strontium aluminum niobium oxide (SrAl<sub>2</sub>NbO<sub>6</sub>) [I-42m, tetragonal] | SevenNet-l3i5 (machine-learned potential) | formation energy per atom -2.64 eV/atom
manganese zinc germanide (Mn<sub>7</sub>Zn<sub>6</sub>Ge<sub>2</sub>) [Fd-3m, cubic] | DFT-PBE | formation energy per atom 0.07 eV/atom
LaYSc2O6 [P4/mmm] | DFT-PBEsol | formation energy per atom -3.30 eV/atom
intermetallic YNiAl [P-62m, hexagonal] | WC (remark: doubtful: it includes the strain energy of another functional's geometry) | formation energy per atom -0.62 eV/atom
beta-Ti3Au [Pm-3n] | DFT-PBEsol | formation energy per atom -0.41 eV/atom
Li4AgF5 [I4/mmm] | SevenNet-l3i5 (machine-learned potential) | formation energy per atom -2.47 eV/atom
PdAu6CuIn2 [P3m1] | DFT-PBE | formation energy per atom -0.05 eV/atom
zirconium vanadium iridium silicide (ZrV<sub>2</sub>IrSi<sub>4</sub>) [Pm, monoclinic] | PET-OMat-S (machine-learned potential) | formation energy per atom -0.45 eV/atom